Simulation summary

r²SCAN gives triclinic VPd₅Pt₅ (space group P1, No. 1) a magnitude of m_s(V) with SOC of 1.20 Bohr magnetons, a magnitude of m_s(Pt) with SOC of 0.13 Bohr magnetons and a total spin mag. moment incl. SO coupling of 0.31 μB per formula unit. r²SCAN gives monoclinic ordered K₁.₅Li₀.₅PuO₃ (space group C2/m, No. 12) a magnitude of m_s(Pu) with SOC of 3.39 Bohr magnetons. r²SCAN gives triclinic Fe₄Ni₅Pt₃ (space group P-1, No. 2) a magnitude of m_s(Fe) with SOC of 3.14 Bohr magnetons, a magnitude of m_s(Ni) with SOC of 0.80 Bohr magnetons, a magnitude of m_s(Pt) with SOC of 0.37 Bohr magnetons and a total spin mag. moment incl. SO coupling of 16.84 μB per formula unit. r2SCAN+U gives tetragonal Ra₂Cu₂CmNbO₈ (space group P4/mmm, No. 123) a magnitude of m_s(Cu) with SOC of 0.58 Bohr magnetons and a Cm spin moment magnitude (with SOC) of 6.32 Bohr magnetons. r²SCAN predicts that monoclinic Na₂CaNpO₄ (space group P2/m, No. 10) has a magnitude of m_s(Np) with SOC of 2.43 Bohr magnetons and a total spin mag. moment incl. SO coupling of 2.87 μB per formula unit. r²SCAN gives HfNbMn4 (space group P-3m1) a magnitude of m_s(Hf) with SOC of 0.17 Bohr magnetons. r²SCAN gives tetragonal LuPuO₄ (space group P4/mmm, No. 123) a magnitude of m_s(Pu) with SOC of 2.75 Bohr magnetons and a total spin mag. moment incl. SO coupling of 2.86 μB per formula unit. r2SCAN+U+rVV10 gives monoclinic RbTiSnCl₆ (space group C2, No. 5) a magnitude of m_s(Ti) with SOC of 0.83 Bohr magnetons and a total spin mag. moment incl. SO coupling of 1.00 μB per formula unit. r2SCAN+U gives monoclinic CdPuF₅ (space group C2/c, No. 15) a magnitude of m_s(Pu) with SOC of 4.20 Bohr magnetons and a total spin mag. moment incl. SO coupling of 4.86 μB per formula unit. r²SCAN gives AcRhSbO (space group P4/nmm) a magnitude of m_s(Rh) with SOC of 0.28 Bohr magnetons and a total spin mag. moment incl. SO coupling of 0.33 μB per formula unit. r²SCAN gives monoclinic Yb₃Re₂O₁₀ (space group C2/m, No. 12) a magnitude of m_s(Yb) with SOC of 0.57 Bohr magnetons and a total spin mag. moment incl. SO coupling of 1.70 μB per formula unit. r2SCAN+U gives tetragonal Cs₂NpCl₄F₂ (space group I4/mmm, No. 139) a magnitude of m_s(Np) with SOC of 2.39 Bohr magnetons and a total spin mag. moment incl. SO coupling of 2.88 μB per formula unit.